Simulation summary

We ran r2SCAN on Sc_{Ti} in anatase TiO2 (net charge -1 e) (remark: such values missed their lab check, which had only other elements) and found that its ΔEB(Ti 2p) relative to the perfect crystal (initial state, mean of 4 atoms 3.1 Å from the defect centre) is -0.18 eV and its ΔEB(Ti 2p) relative to the perfect crystal (initial state, mean of 4 atoms 3.8 Å from the defect centre) is -0.16 eV.